crystal & case & method & remark & isotropic ¹¹⁵In hyperfine coupling a [MHz] & axial ¹¹⁵In hyperfine coupling b (A∥ = a + 2b) [MHz] \\
\hline
cubic indium oxide & substitutional Ge on the In site neighboring substitutional Zn on the In site, charge +1, spin 1/2, on the In site with 6 O at a mean 2.18 Å and the In site with 6 O at a mean 2.19 Å, about C1 symmetry, nucleus: In with 6 O at 2.11 to 2.27 Å, 2.27 Å from the atom with the most spin & r2SCAN on HSE06 geometries & a lower, rearranged state exists; the isotropic part lacks core polarization & -89.4 & -0.95 \\